DFT results

Within DFT-PBEsol, GaInP2 (Amm2) is found to have an energy relative to the ordered Pmn21 structure of 10.10 meV atom⁻¹.
FeMnP2 (Pmc2_1) was studied in DFT-r2SCAN (remark: doubtful: it includes the strain energy of another functional's geometry), where its energy relative to the ordered Pmn21 structure equals -9.597 meV atom⁻¹.
Within DFT-r2SCAN, Sn2SSe (Cm) (remark: doubtful: it includes the strain energy of another functional's geometry) is found to have an energy relative to the ordered Pmn21 structure of -0.257 meV atom⁻¹.
Within PBE+D3, Cu3PS4 (Pm) (remark: doubtful: it includes the strain energy of another functional's geometry) is found to have an energy relative to the ordered Pmn21 structure of 118.5 meV atom⁻¹.
Within DFT-PBEsol, AlGaAs2 (Cm) (Cm-type ordering) (remark: doubtful: it includes the strain energy of another functional's geometry) is found to have an energy relative to the ordered Pmn21 structure of 0.049 meV atom⁻¹.
SnSiO4 (C2/m) was studied in DFT-HSE06 (remark: doubtful: it includes the strain energy of another functional's geometry), where its energy relative to the ordered Pmn21 structure equals -6.411 meV atom⁻¹.
MgZn3O4 (Pm) was studied in rigid-ion Morse (force field), where its energy relative to the ordered Pmn21 structure equals 0.053 meV atom⁻¹.
Within r²SCAN+rVV10, SnGeS2 (Cc) (remark: doubtful: it includes the strain energy of another functional's geometry) is found to have an energy relative to the ordered Pmn21 structure of -6.805 meV atom⁻¹.